{"formula": "KScP₂O₇", "sg": "P2₁/c", "xc": "HSE06 hybrid DFT", "calculated least direct gap [eV]": 7.13}
{"formula": "CuNbO₃F", "sg": "P1̄", "xc": "HSE06 hybrid DFT", "calculated least direct gap [eV]": 3.73}
{"formula": "C₆H₅N₃", "sg": "P2₁/m", "xc": "HSE06 hybrid DFT", "calculated least direct gap [eV]": 3.92}
{"formula": "ScGaO₃ (scandium gallium oxide)", "sg": "Pm3̄m", "xc": "HSE06 hybrid DFT", "calculated least direct gap [eV]": 3.55, "density [g/cm³]": 5.19, "energy above competing phases [meV/atom]": 719}
{"formula": "Mg2C", "sg": "Fm-3m", "xc": "r2SCAN meta-GGA", "calculated least direct gap [eV]": 1.96}
{"formula": "wulfenite (PbMoO4)", "sg": "I41/a", "xc": "HSE06 hybrid DFT", "calculated least direct gap [eV]": 3.88}
{"formula": "Ga₂SnTe (gallium tin telluride)", "sg": "I4̄2d", "xc": "HSE06 hybrid DFT", "calculated least direct gap [eV]": 0.70, "calculated band gap with spin-orbit coupling [eV]": 0.50}
{"formula": "3C-SiC", "sg": "F4̄3m", "xc": "r2SCAN meta-GGA", "calculated least direct gap [eV]": 5.04, "experimental value": "smallest direct gap = 5.8 eV (3C, X5v-X1c critical point transition, assigned with band calculation, reflectivity)"}
{"formula": "Mg₄TeSe₂S", "sg": "P4̄m2", "xc": "HSE06 hybrid DFT", "calculated least direct gap [eV]": 3.01, "calculated band gap with spin-orbit coupling [eV]": 2.75}
{"formula": "BeGeAsP", "sg": "Cc", "xc": "HSE06 hybrid DFT", "calculated least direct gap [eV]": 1.71}
{"formula": "Sr3(BO3)P", "sg": "P63/mmc", "xc": "HSE06 hybrid DFT", "calculated least direct gap [eV]": 3.16}
{"formula": "CsBa₂Cr₂F₁₁ (cesium barium chromium fluoride)", "sg": "I4/mmm", "xc": "r2SCAN+U", "calculated least direct gap [eV]": 4.15}